formula  symmetry  system  method  remark  result
Sn  I41/amd  white-tin-type structure, in shear on (010) along [100], other stresses relaxed  RPBE  -  true shear stress (at 1.4% shear strain) 0.29 GPa; true shear stress (at 3.5% shear strain) 0.70 GPa; true shear stress (at 4.4% shear strain) 0.86 GPa; true shear stress (at 4.8% shear strain) 0.93 GPa
Ru(0001), with a quarter layer of O in hcp hollows (2×2)  -  band of the rock of CH3 bonded to Pt (mixed with the bend of CH bonded to two C and Pt; 5 modes per cell) at the reacting site after the step Pt(MeCp)Me3 → Pt(MeCp)Me2* + Me*, 1.0 nm² cell  r2SCAN+rVV10  the product may have lower forms  share of the named motion in the band 68 %
SiClF2(ads) → SiClF(ads) + F(ads) on Ti5Si3(0001) with mixed Si/Ti termination  -  -  rev-vdW-DF2  this method missed its lab check; the program warned about an electronic state; no saddle was found on the path  energy of the proposed path's top above the adsorbed reactant 0.49 eV
gaseous Hf(OiPr)2  -  name: diisopropoxohafnium  binary-encounter-Bethe (BEB) theory on G0W0 levels//ωB97X-D3(BJ)  not checked against measurements  electron-impact ionization rate coefficient (Maxwellian electrons, kT = 2 eV) 2.4e-15 m³/s; electron-impact ionization rate coefficient (Maxwellian electrons, kT = 3 eV) 1.1e-14 m³/s; electron-impact ionization rate coefficient (Maxwellian electrons, kT = 5 eV) 5e-14 m³/s; electron-impact ionization rate coefficient (Maxwellian electrons, kT = 10 eV) 2.1e-13 m³/s
Zr-doped Σ11 (113)[1-10] symmetric tilt grain boundary in fcc Rh  -  Rh substitutional site, 2.3 Å off the boundary plane, 1 solute/0.84 nm²  r²SCAN  this method missed its lab check  segregation energy from a substitutional site in bulk Rh (negative if bound) -0.01 eV
the reaction ScCp2Cl* → ScCp2* + Cl* on Al/Sc-terminated Al3Sc(111) precovered with 3.4 CH3CH(CH2)CH3 per nm²  -  2.03 nm² cell  harmonic transition-state theory on r2SCAN+rVV10//rev-vdW-DF2  the same calculation in rev-vdW-DF2 missed its lab check on clean surfaces' barriers; the barrier may be too high, as the path starts above the reactants' lowest state; may be too fast, as any rise to the separated fragments isn't counted  log10 of the forward rate constant in s⁻¹ (200 °C) -5.3; log10 of the forward rate constant in s⁻¹ (300 °C) -2.5; log10 of the forward rate constant in s⁻¹ (400 °C) -0.5; log10 of the reaction probability per collision from the gas (300 °C, if the layer doesn't block it) -15.3
neutral Si–N bond hydrolysis in SiF3–NHBH2 (SiBN cluster model) in water  -  extra explicit H2O: 3, medium: pure water, mechanism: associative  LC-ωPBE-D3(BJ)/SMD//B3LYP-D4  this method missed its lab check  Gibbs energy of the reactant complex relative to the separated reactants (25 °C) 23.5 kJ/mol; Gibbs energy of the first intermediate relative to the separated reactants (adduct, 25 °C) 2.8 kJ/mol; Gibbs energy of the second transition state relative to the separated reactants (3 H transfers, 25 °C) 45.5 kJ/mol; Gibbs energy of the second intermediate relative to the separated reactants (adduct, 25 °C) 13.8 kJ/mol; Gibbs energy of the product complex relative to the separated reactants (25 °C) -27.8 kJ/mol
bare RuAl(110)  -  C atom (in C12H13Ru; bonded to H, 2 C and Ru, and to Ru of the surface) of reacted (benzene)(1,3-cyclohexadiene)ruthenium (split into C12H13Ru (on Al and Ru) and H (on Ru)), coverage 1.00 per nm²  r2SCAN ΔSCF on r2SCAN+rVV10 geometries  not checked against measurements; other products may be lower  core-level C 1s binding-energy shift (relative to C bonded to H, 2 C and Ru in gaseous Ru(C6H6)(chd), C-C 1.42 to 1.43 Å, C-Ru 2.13 Å, after adding the adsorbate-free surface's work function) -0.29 eV; initial-state part of the C 1s shift (relative to C bonded to H, 2 C and Ru in gaseous Ru(C6H6)(chd), C-C 1.42 to 1.43 Å, C-Ru 2.13 Å, after adding the adsorbate-free surface's work function) 2.18 eV; final-state (screening) part of the C 1s shift (relative to C bonded to H, 2 C and Ru in gaseous Ru(C6H6)(chd), C-C 1.42 to 1.43 Å, C-Ru 2.13 Å, after adding the adsorbate-free surface's work function) -2.47 eV
amorphous Si3N4 with 4.3 NH2 and 4.3 NH per nm²  -  band of the rock of NH2 bonded to Si (the lower in wavenumber of 2 such; one mode per cell) at the reacting site after the step N-H* + Hf(NMe2)4 → N-Hf(NMe2)3* + HNMe2, 1.2 nm² cell  PBEsol  not checked against measurements; one small patch, and a learned potential made the glass; the product may have lower forms  infrared intensity (per cell, field normal to the surface) 0.9 km/mol
beta-Ga2O3  C2/m  Be on Ga's site next to Fe on Ga's site, in its lowest form at each charge  DD-r2SCAN  not checked against measurements  relaxation volume (charge -1, Fermi level at the valence band top) -5.1 Å³; relaxation volume (charge -1, Fermi level at the conduction band bottom) -12.3 Å³
Ti adsorbed on free-standing single-layer 2H-MoS2 with 2% biaxial compressive strain  -  -  HSE06  a charge is only barely stable  most stable charge with Fermi level in mid gap 1 e; highest stable charge 2 e; lowest stable charge -1 e
α-aluminum oxide  -  yttrium–chlorine defect pair (Y_Al–Cl_O), charge +2, spin 1/2, about C1 symmetry, nucleus: Cl with 3 Al at 2.15 to 2.25 Å and 1 Y at 2.55 Å, part of the defect, 6.12 Å from the atom with the most spin  r2SCAN on HSE06 geometries  the isotropic part lacks core polarization; in a test radical the isotropic part was over 25% off the all-electron value  isotropic ³⁵Cl hyperfine coupling a 0.79 MHz; axial ³⁵Cl hyperfine coupling b (A∥ = a + 2b) 0.93 MHz
outward diffusion of H at the Si-terminated PtSi(011) surface  -  axes b < a < c, the most weakly bound atom of an adsorbed layer of 10.1 H atoms/nm² (8 per cell), with the others left on the surface, from its most stable site up to 2.37 Å deep to that on the surface  r2SCAN+rVV10 on rescaled rev-vdW-DF2 geometries  not checked against measurements  overall barrier (without zero-point energy) 0.31 eV
Re  P63/mmc  Y migration by the vacancy mechanism, on Re's site, paired with a vacancy of Re  r²SCAN  -  Bader charge of Y (in the lowest state) 1.35 e; magnetic moment of Y (in the lowest state) 0 μB; relaxation volume (in the lowest state) 3.5 Å³; shortest Y-Re distance (in the lowest state) 2.64 Å
amorphous In-Zn oxide (In:Zn = 1:3)  -  In atom (with a share of the trapped electrons; neighbours O at 2.12, 2.18, 2.28 and 2.30 Å; nearest metal Zn at 2.86 Å; 1.71 Å from the defect) at an O vacancy with one H 2.4 Å away (charge -1; as H on metal; the missing O was bonded to 1 In and 3 Zn; the metals nearest to the vacant site are In at 1.7 Å, Zn at 1.8 Å, Zn at 2.0 Å, Zn at 2.3 Å and In at 3.3 Å)  r2SCAN ΔSCF  not checked against measurements; a learned potential made the glass; it may ionize in a larger cell; metals trap two of the electrons, and in HSE06 such forms are almost never as stable as charge +1; without the cell's charged background, about 0.2 eV higher per unit of positive charge  core-level In 3d binding-energy shift (relative to its element's mean in the defect-free film) -0.86 eV
loss of one H atom from adsorbed CH3CH2I to the Mo(110) surface, leaving CH2CH2I* and H*, at a N(CH3)2 precoverage of 4.5 per nm²  -  supercell area of 1.12 nm²  RPBE//rev-vdW-DF2  the layer rearranges into a higher form than its reference, and a lower one may exist; a lower path, on which other bonds change too, may exist; a reactant or product has no intact minimum  energy of the transition state relative to the gas-phase reactant 1.83 eV